G0W0 from r2SCAN gives Ga2B3P5O20 [C2] a theoretical smallest vertical QP gap minus fundamental QP gap (G₀W₀ without e–h interaction) of 0.12 eV.
G0W0 from r2SCAN predicts that Sr2PCl [R-3m] has a theoretical smallest vertical QP gap minus fundamental QP gap (G₀W₀ without e–h interaction) of 0.00 eV.
G0W0 from r2SCAN gives vaterite lutetium borate [C2/c] a theoretical smallest vertical QP gap minus fundamental QP gap (G₀W₀ without e–h interaction) of 0.10 eV.
G0W0 from r2SCAN predicts that K2MgCdBr6 [P21/m] has a theoretical smallest vertical QP gap minus fundamental QP gap (G₀W₀ without e–h interaction) of 0.25 eV.
G0W0 from r2SCAN predicts that cobalt phosphosulfide [Pca21] has a theoretical smallest vertical QP gap minus fundamental QP gap (G₀W₀ without e–h interaction) of 0.24 eV.
G0W0 from r2SCAN gives lithium scandate [I41/amd] a theoretical smallest vertical QP gap minus fundamental QP gap (G₀W₀ without e–h interaction) of 0.00 eV.
G0W0 from r2SCAN predicts that Li6NbPS8 [F-43m] has a theoretical smallest vertical QP gap minus fundamental QP gap (G₀W₀ without e–h interaction) of 0.00 eV.
G0W0 from r2SCAN predicts that SrZn2P2 [P-3m1] has a theoretical smallest vertical QP gap minus fundamental QP gap (G₀W₀ without e–h interaction) of 0.20 eV.
G0W0 from r2SCAN gives C2AS [P21] a theoretical smallest vertical QP gap minus fundamental QP gap (G₀W₀ without e–h interaction) of 0.38 eV.
G0W0 from r2SCAN predicts that lithium aluminum disulfide [I-42d] has a theoretical smallest vertical QP gap minus fundamental QP gap (G₀W₀ without e–h interaction) of 0.00 eV.
G0W0 from r2SCAN gives BeSiO3 [Pbcm] a theoretical smallest vertical QP gap minus fundamental QP gap (G₀W₀ without e–h interaction) of 0.20 eV.
G0W0 from r2SCAN gives GaAl(PO4)2 [C2] a theoretical smallest vertical QP gap minus fundamental QP gap (G₀W₀ without e–h interaction) of 0.00 eV.
G0W0 from r2SCAN predicts that SrB2O3F2 [P21] has a theoretical smallest vertical QP gap minus fundamental QP gap (G₀W₀ without e–h interaction) of 0.59 eV.
G0W0 from r2SCAN gives CaHBr [P4/nmm] a theoretical smallest vertical QP gap minus fundamental QP gap (G₀W₀ without e–h interaction) of 0.13 eV.
G0W0 from r2SCAN predicts that Li3PS4 [Pmn21] has a theoretical smallest vertical QP gap minus fundamental QP gap (G₀W₀ without e–h interaction) of 0.00 eV.
G0W0 from r2SCAN predicts that sodium hydrosulfide [P21/m] has a theoretical smallest vertical QP gap minus fundamental QP gap (G₀W₀ without e–h interaction) of 0.00 eV.
G0W0 from r2SCAN predicts that cubic RbClO4 [F-43m] has a theoretical smallest vertical QP gap minus fundamental QP gap (G₀W₀ without e–h interaction) of 0.00 eV.
G0W0 from r2SCAN predicts that NaCl-type barium oxide has a theoretical smallest vertical QP gap minus fundamental QP gap (G₀W₀ without e–h interaction) of 0.00 eV.
G0W0 from r2SCAN gives Ba2HfSnO6 [I4/mmm] a theoretical smallest vertical QP gap minus fundamental QP gap (G₀W₀ without e–h interaction) of 0.06 eV.
G0W0 from r2SCAN gives Cs2ZrCl6 [Fm-3m] a theoretical smallest vertical QP gap minus fundamental QP gap (G₀W₀ without e–h interaction) of 0.02 eV.
G0W0 from r2SCAN gives rubidium tin trichloride [Pnma] a theoretical smallest vertical QP gap minus fundamental QP gap (G₀W₀ without e–h interaction) of 0.00 eV.
G0W0 from r2SCAN gives zircon-type lutetium phosphate [I41/amd] a theoretical smallest vertical QP gap minus fundamental QP gap (G₀W₀ without e–h interaction) of 0.00 eV.
G0W0 from r2SCAN gives α-beryllium sulfate a theoretical smallest vertical QP gap minus fundamental QP gap (G₀W₀ without e–h interaction) of 0.22 eV.
G0W0 from r2SCAN gives LiBO2 [I-42d] a theoretical smallest vertical QP gap minus fundamental QP gap (G₀W₀ without e–h interaction) of 0.09 eV.
G0W0 from r2SCAN predicts that two-layer pseudowollastonite (calcium metasilicate) has a theoretical smallest vertical QP gap minus fundamental QP gap (G₀W₀ without e–h interaction) of 0.05 eV.
G0W0 from r2SCAN predicts that K2ZrSiO5 [Cmcm] has a theoretical smallest vertical QP gap minus fundamental QP gap (G₀W₀ without e–h interaction) of 0.11 eV.
G0W0 from r2SCAN predicts that calcium oxyapatite (Ca10O(PO4)6) has a theoretical smallest vertical QP gap minus fundamental QP gap (G₀W₀ without e–h interaction) of 0.00 eV.
G0W0 from r2SCAN predicts that CsNa2Pb2Cl7 [P4/mmm] has a theoretical smallest vertical QP gap minus fundamental QP gap (G₀W₀ without e–h interaction) of 0.00 eV.
G0W0 from r2SCAN gives Li2SrMg(PO4)2 [P-3] a theoretical smallest vertical QP gap minus fundamental QP gap (G₀W₀ without e–h interaction) of 0.03 eV.
G0W0 from r2SCAN predicts that barium tetraborate [Pmn21] has a theoretical smallest vertical QP gap minus fundamental QP gap (G₀W₀ without e–h interaction) of 0.41 eV.
G0W0 from r2SCAN predicts that alpha-zirconium nitride chloride has a theoretical smallest vertical QP gap minus fundamental QP gap (G₀W₀ without e–h interaction) of 0.00 eV.
G0W0 from r2SCAN predicts that NaSi2BO6 [C2] has a theoretical smallest vertical QP gap minus fundamental QP gap (G₀W₀ without e–h interaction) of 0.00 eV.